According to DFT (PBEsol), tetragonal potassium silver manganese sulfide (KAgMnS₂) (space group I-4m2) (remark: not the ground state) has an elastic constant C33 of 49.76 GPa, an elastic constant C44 of 6.17 GPa, a max. atomic spin moment ms of 4.167 μB, a Poisson's ratio νH in the Hill approximation of 0.326, a vL (polycrystal) of 3.582 km/s and a speed of sound (shear waves, polycrystal) of 1.819 km/s.
According to PBEsol+D3(BJ), hcp Cd (space group P63/mmc) (remark: without LO-TO splitting) has a highest phonon wavenumber at q = 0 (without LO–TO splitting) of 122 cm⁻¹.
At the r2SCAN+D3(BJ) level, SnSi2 (space group Cm) (+3.6% uniaxial strain along [100]) shows a mean atomic volume of 24.8 Å³/atom.
According to PBEsol+U, monoclinic copper cadmium tin oxide (Cu₂CdSnO₄) (space group C2/m) (-1% equibiaxial strain in (001)) has a mean atomic volume of 13.7 Å³/atom.
According to DFT (PBEsol), Bi (space group P4/nmm) has a unit-cell edge length a of 4.544 angstrom, a c of 3.229 angstrom, a calculated density of 10.41 g/cm³ and an average nearest-neighbour interatomic distance of 3.226 angstrom. Experiment gives Bi (phase not stated) a density of 9.8 g/cm³ (solid phase).
According to PBEsol+D3(BJ), orthorhombic gallium aluminum arsenide (Ga₂AlAs₃) (space group Imm2) (-1% equibiaxial strain in (001)) has a mh* (harmonic average over directions) of 0.146 m0, an energy relative to the unstrained structure of 1.637 meV per atom and an average of the two in-plane principal stresses (tension taken as positive) of -1.173 GPa.
According to DFT (PBEsol), PtAgNiAl (space group Pmmm) has a heat of formation of -0.40 eV atom⁻¹.
At the DFT (PBE) level, PbTe (space group P63/mmc) (-3% biaxial strain in the (0001) plane) shows a lowest zone-center optical phonon frequency (negative if imaginary) of -28.84 cm⁻¹.
According to DFT (PBE), rhombohedral thallium bismuth disulfide (space group R-3m) (+0.75% equibiaxial strain in (0001)) (remark: without LO-TO splitting) has a highest phonon wavenumber at q = 0 (without LO–TO splitting) of 229 cm⁻¹.
At the PET-OMat-S (machine-learned potential) level, monoclinic molybdenum niobium nitride (MoNb₇N₈) (space group P2/m) shows a bulk modulus B0 of 281 GPa.
According to DFT-LDA, orthorhombic magnesium zinc oxide (MgZnO₂) (space group Pmc2₁) (+1.6% uniaxial strain parallel to [100]) has a mh* (harmonic average over directions) of 1.030 m0, an energy relative to the unstrained structure of 1.133 meV per atom and a uniaxial normal stress (compression negative) of 1.959 GPa.
According to DFT-LDA, trigonal CaCr₂PAs (space group P3m1) (under 4 GPa) has a net magnetization of 0.18 μB per atom.